Computed values

Calculations on Ti₃V₂Ge₃ (P6₃/mcm, #193) (non-spin-polarized) with r2SCAN+rVV10 yield a volume of 14.9 A^3/atom.

With B3LYP, we obtain for Bi₂Au₄O₅ (Pnna, #52) a volume of 18.8 A^3/atom.

With r2SCAN+U (on a learned potential's structures, which DFT didn't relax again where its forces were small, with any size correction from that potential's own relaxations), we obtain for FeTi2O2(PO4)2 (P21/c) (ion: H, by: interstitial, directions: 3) a 3D percolation barrier for interstitial H migration of 1.302 eV.

With DFT-r2SCAN, we obtain for the (110) surface of Ag₄(SO₄)Te (P2₁3, #198) a surface energy σ of 0.47 J/m^2.